compound	symmetry	case	theory	remark	QB(H) at the energetically lowest site near mid-fault [e]	minimum H–C separation, lowest-energy site near the fault center [Å]
SiC	P6₃mc, hexagonal	interstitial hydrogen at a (0001) single Shockley-type stacking fault, (3,1) in Zhdanov notation,, 4H, Zhdanov sequence towards the Si face, q = +1	r2SCAN (VASP)	a relaxation didn't converge	0.0	1.114